tetragonal zircon VBiO4(110) surface (I4_1/amd), 7.8 Å thick by DFT-PBE -> electron affinity 5.3 eV
Hg2AsI(11-20) surface (R3m), 4.5 Å thick by DFT-PBEsol -> electron affinity 3.7 eV
tetragonal TlSe(101) surface, 5.4 Å thick by DFT (r2SCAN) -> electron affinity 4.4 eV
Zn2MgSe3(11-20) surface (P3m1), 6.1 Å thick by DFT (r2SCAN) -> electron affinity 3.3 eV
Sn4S5Se3 (Pm), sheet, 1-layer by hybrid DFT (HSE06) (remark: doubtful) -> electron affinity 5.0 eV
HfTiO4 (P21), (100) surface, 14.6 Å film by DFT-PBE -> electron affinity 5.0 eV
InBP2(11-20) surface (P3m1), 3.7 Å thick by DFT-PBE -> electron affinity 4.3 eV
CuPt-ordered GaInAs2(11-20) surface, 10.6 Å thick by HSEsol -> electron affinity 4.0 eV
HfSi4C5 (I-4), (100) surface, 7.1 Å film by DFT-PBE -> electron affinity 5.0 eV
Al3NPAs(11-20) surface (P3m1), 3.7 Å thick by DFT-PBE -> electron affinity 4.0 eV
Ga4P2AsSb (R3m), (11-20) surface, 8.0 Å film by DFT-PBEsol -> electron affinity 4.1 eV
Mo3SSe5 (Cm), sheet, 3L by HSE06@PBE (remark: doubtful) -> electron affinity 3.4 eV
zinc-blende AlN(110) surface, 9.3 Å thick by DFT-PBE -> electron affinity 3.1 eV [lab value: AlN (P63mc): electron affinity = 1.9 eV]
CuSi2N3(110) surface (Cmc2_1), 9.5 Å thick by DFT (r2SCAN) -> electron affinity 2.2 eV
AlGaNAs(11-20) surface (P3m1), 9.0 Å thick by DFT-PBE -> electron affinity 4.6 eV
rock-salt CaO (Fm-3m), (110) surface, 13.3 Å film by DFT (r2SCAN) -> electron affinity 1.1 eV [lab value: CaO (Fm-3m): electron affinity = 0.8 eV (approximate)]
GaAlIn2P4(010) surface (Cm), 8.1 Å thick by PBE0@PBE -> electron affinity 3.5 eV
AlGaHgO4(11-20) surface (R3m), 6.3 Å thick by DFT-PBEsol -> electron affinity 4.9 eV
TiZrPbSrO6(100) surface (I-4), 8.6 Å thick by revPBE -> electron affinity 3.0 eV
karrooite (MgTi2O5) (Cmcm), (001) surface, 15.2 Å film by DFT-PBEsol -> electron affinity 4.1 eV
t-HfO2(100) surface, 5.3 Å thick by PBE+rVV10L -> electron affinity 2.1 eV [lab value: HfO2 (phase not stated): electron affinity = 2.7 eV]
yellow TlI, sheet, 3L by DFT (LDA) -> electron affinity 3.3 eV [lab value: TlI (Cmcm): electron affinity = 3 eV]
InScN2(110) surface (P4/mmm), 11.4 Å thick by DFT (r2SCAN) -> electron affinity 3.4 eV
rock-salt BaS (Fm-3m), (110) surface, 11.4 Å film by DFT-PBE -> electron affinity 2.1 eV [lab value: BaS (cubic, Fm-3m): electron affinity = 0.84 eV (800 K)]